{"formula": "Mg3Cd2Se5", "sg": "I-4m2", "xc": "r2SCAN+rVV10", "magnetic moment [Bohr magnetons per atom]": 0.00}
{"formula": "Ag2SiS3", "sg": "P2_1/c", "xc": "r2SCAN+D4", "magnetic moment [Bohr magnetons per atom]": 0.00}
{"formula": "BaCdAsF", "sg": "P4/nmm", "xc": "r²SCAN", "magnetic moment [Bohr magnetons per atom]": 0.00}
{"formula": "Hg5SeS4", "sg": "R3m", "xc": "r2SCAN+rVV10", "magnetic moment [Bohr magnetons per atom]": 0.00}